First-principles data

single F-for-O substitution in amorphous-phase InGaZnO₄, first shell of the O site before the defect is introduced: Ga at 1.86 Å, Zn at 1.97 Å, In at 2.21 Å
functional: HSE06 (relaxed in HSE06)
remark: a learned potential made the glass; not checked against measurements; one site in one model; includes a lasting rearrangement of the glass
Fermi level, counted upwards from the conduction band minimum, at which the ion takes two electrons and parts into a neutral O vacancy and a distant ion (charge +1): 0.57 eV